DFT results

Compound  Space group  Case  Theory  Remark  Result
Fe₆TlSn  P4/mmm, no. 123  ↑↓↑↓ spin stacking of (100) planes  r²SCAN  -  mean density of states in a window of roughly ±0.2 eV centred on E_F 0.667 states/eV per atom; maximum local spin moment 2.996 μB
Mo₂ReS₄Se₂  Cm, no. 8  ε_biax = +1.5% in the (001) plane, all other strains zero  r2SCAN+D3(BJ)  doubtful: the average over energy may be far from the value at the Fermi level itself, and can even change the other way  mean density of states in a window of roughly ±0.2 eV centred on E_F 0.531 states/eV per atom
MnFeCo₂Ni₄  Pmm2, no. 25  -4.5% (001) biaxial strain  r²SCAN  -  mean density of states in a window of roughly ±0.2 eV centred on E_F 0.563 states/eV per atom; spin polarization near E_F -46.25 %; maximum local spin moment 3.541 μB; E(ε) − E(0) 33.13 meV atom⁻¹; ⟨σ_∥⟩ (tension positive) -13.47 GPa
TaWNiAl  F4̄3m, no. 216  -  HSE  -  mean density of states in a window of roughly ±0.2 eV centred on E_F 0.233 states/eV per atom; Fermi-surface average of v_F 2.330 10⁵ m/s
Zr3W  Immm  -  MN15-L  -  mean density of states in a window of roughly ±0.2 eV centred on E_F 1.032 states/eV per atom; Fermi-surface average of v_F 3.835 10⁵ m/s
Hf₃SiO  Cmcm, no. 63  -  HSE  -  mean density of states in a window of roughly ±0.2 eV centred on E_F 0.200 states/eV per atom
TiGa7  Fm-3m  -1% biaxial strain in the (001) plane  LDA  -  mean density of states in a window of roughly ±0.2 eV centred on E_F 0.533 states/eV per atom
Sc₂SbTe  Pmmn, no. 59  -  HSE  -  mean density of states in a window of roughly ±0.2 eV centred on E_F 0.389 states/eV per atom
CaAgBi₂  P4/nmm, no. 129  -  r²SCAN  -  mean density of states in a window of roughly ±0.2 eV centred on E_F 0.480 states/eV per atom; arithmetic mean of the Voigt and Reuss shear moduli 15.47 GPa; isotropic Young's modulus in the Voigt–Reuss–Hill (VRH) scheme 41.64 GPa; elastic constant C11 75.81 GPa; elastic constant C12 44.31 GPa; elastic constant C13 30.87 GPa
Cu₂AuSn  P4/mmm, no. 123  -  GGA-PBEsol  -  mean density of states in a window of roughly ±0.2 eV centred on E_F 0.303 states/eV per atom; Fermi-surface average of v_F 10.49 10⁵ m/s
Ca₃MgZn₂N₂Bi₂  Pm, no. 6  -  r2SCAN+D4  -  mean density of states in a window of roughly ±0.2 eV centred on E_F 0.065 states/eV per atom
PSO  I4/mmm, no. 139  -  r²SCAN  -  mean density of states in a window of roughly ±0.2 eV centred on E_F 0.111 states/eV per atom
CaCd  Fd3̄m, no. 227  -  TPSS  -  mean density of states in a window of roughly ±0.2 eV centred on E_F 0.188 states/eV per atom; Fermi-surface average of v_F 5.087 10⁵ m/s
Sc₂AsTe  P6₃/mmc, no. 194  -  r²SCAN  -  mean density of states in a window of roughly ±0.2 eV centred on E_F 0.535 states/eV per atom; arithmetic mean of the Voigt and Reuss shear moduli 54.15 GPa; isotropic Young's modulus in the Voigt–Reuss–Hill (VRH) scheme 132.6 GPa; elastic constant C11 140.6 GPa; elastic constant C12 43.99 GPa; elastic constant C13 52.50 GPa
In₂AlAs₂Sb  P3̄m1, no. 164  ε_biax = -1.5% in the (0001) plane, all other strains zero  LDA  -  mean density of states in a window of roughly ±0.2 eV centred on E_F 0.453 states/eV per atom
CrH3  Pm-3m  -  r²SCAN  -  mean density of states in a window of roughly ±0.2 eV centred on E_F 0.166 states/eV per atom; Fermi-surface average of v_F 4.784 10⁵ m/s; spin polarization near E_F -42.37 %; arithmetic mean of the Voigt and Reuss shear moduli 124.4 GPa; isotropic Young's modulus in the Voigt–Reuss–Hill (VRH) scheme 288.9 GPa; elastic constant C11 344.9 GPa
Y₃FeIn₅  P6̄2m, no. 189  -  PBEsol+SOC  not the ground state  mean density of states in a window of roughly ±0.2 eV centred on E_F 0.830 states/eV per atom; maximum local spin moment 1.764 μB; maximum absolute m_orb over all atomic sites 0.175 μB
Sc6FeAg2  Amm2  +0.8% biaxial strain in the (010) plane  GGA-PBEsol  -  mean density of states in a window of roughly ±0.2 eV centred on E_F 1.617 states/eV per atom; E(ε) − E(0) 0.755 meV atom⁻¹; ⟨σ_∥⟩ (tension positive) 0.477 GPa
Ga₄SbSe₃  I4/mmm, no. 139  -  mBEEF  -  mean density of states in a window of roughly ±0.2 eV centred on E_F 0.331 states/eV per atom
4H-Ag  P63/mmc  +1.5% shear strain between [1-100] and [11-20]  GGA-PBEsol  -  mean density of states in a window of roughly ±0.2 eV centred on E_F 0.271 states/eV per atom; Fermi-surface average of v_F 13.69 10⁵ m/s; E(ε) − E(0) 0.258 meV atom⁻¹; stress in shear 0.408 GPa
famatinite-type Cu₃AsSe₄  -  [100]–[001] shear strain: +1.8%  AM05  -  mean density of states in a window of roughly ±0.2 eV centred on E_F 0.399 states/eV per atom; E(ε) − E(0) 0.701 meV atom⁻¹; stress in shear 0.539 GPa
ZrTiPd₂Cu₂Al₂  P4̄m2, no. 115  -  LDA  -  mean density of states in a window of roughly ±0.2 eV centred on E_F 0.470 states/eV per atom
TiRhPtCu  Pmmm, no. 47  under 3 GPa  HISS  -  mean density of states in a window of roughly ±0.2 eV centred on E_F 0.135 states/eV per atom
HfPd4Al3  R-3m  -  PBEsol+SOC  -  mean density of states in a window of roughly ±0.2 eV centred on E_F 0.475 states/eV per atom